Calculated properties

C2SbSeZr4 (space group P-6m2, #187) | r²SCAN | reflectivity at 450 nm: 41 % | reflectivity at 550 nm: 50 % | reflectivity at 633 nm: 52 % | reflectivity at 650 nm: 52 %
BaIn7 (space group P4/mmm) | r²SCAN | reflectivity at 450 nm: 69 % | reflectivity at 550 nm: 67 % | reflectivity at 633 nm: 63 % | reflectivity at 650 nm: 63 %
AlPaTc2 (space group P4/mmm, #123) | r²SCAN | reflectivity at 450 nm: 54 % | reflectivity at 550 nm: 52 % | reflectivity at 633 nm: 51 % | reflectivity at 650 nm: 51 %
Ru2Sc3Sn (space group P4/mmm, #123) | r²SCAN | reflectivity at 450 nm: 47 % | reflectivity at 550 nm: 49 % | reflectivity at 633 nm: 55 % | reflectivity at 650 nm: 56 %
YRh4Sn6 (space group I-42m) | r²SCAN | reflectivity at 450 nm: 52 % | reflectivity at 550 nm: 49 % | reflectivity at 633 nm: 47 % | reflectivity at 650 nm: 47 %
La3RuAu2 (space group Cmmm) | r²SCAN | reflectivity at 450 nm: 51 % | reflectivity at 550 nm: 58 % | reflectivity at 633 nm: 57 % | reflectivity at 650 nm: 57 %
Ir5Al (space group Cmmm) | r²SCAN | reflectivity at 450 nm: 64 % | reflectivity at 550 nm: 66 % | reflectivity at 633 nm: 68 % | reflectivity at 650 nm: 68 %
GaTe4Zn2 (space group I-42m, #121) | r2SCAN+rVV10 | reflectivity at 450 nm: 28 % | reflectivity at 550 nm: 22 % | reflectivity at 633 nm: 16 % | reflectivity at 650 nm: 15 %
SrAu4In2Al (space group R-3m) | r²SCAN | reflectivity at 450 nm: 73 % | reflectivity at 550 nm: 68 % | reflectivity at 633 nm: 69 % | reflectivity at 650 nm: 69 %
NiCu (space group Cmmm) | r²SCAN | reflectivity at 450 nm: 59 % | reflectivity at 550 nm: 64 % | reflectivity at 633 nm: 67 % | reflectivity at 650 nm: 67 %
GeILa (space group P-3m1, #164) | r2SCAN+rVV10 | reflectivity at 450 nm: 30 % | reflectivity at 550 nm: 37 % | reflectivity at 633 nm: 46 % | reflectivity at 650 nm: 47 %
Ir5RhW2 (space group Amm2, #38) | r²SCAN | reflectivity at 450 nm: 60 % | reflectivity at 550 nm: 59 % | reflectivity at 633 nm: 56 % | reflectivity at 650 nm: 56 %
Cu2Pd3Zn (space group P4/mmm, #123) | r²SCAN | reflectivity at 450 nm: 54 % | reflectivity at 550 nm: 61 % | reflectivity at 633 nm: 64 % | reflectivity at 650 nm: 64 %
Ni2CuGa2 (space group P4/mbm) | r²SCAN | reflectivity at 450 nm: 50 % | reflectivity at 550 nm: 49 % | reflectivity at 633 nm: 46 % | reflectivity at 650 nm: 46 %
Bi2CaPd5 (space group I4/mmm, #139) | r²SCAN | reflectivity at 450 nm: 53 % | reflectivity at 550 nm: 60 % | reflectivity at 633 nm: 64 % | reflectivity at 650 nm: 63 %
Ti4AuC3 (space group P63/mmc) | r²SCAN | reflectivity at 450 nm: 47 % | reflectivity at 550 nm: 45 % | reflectivity at 633 nm: 53 % | reflectivity at 650 nm: 53 %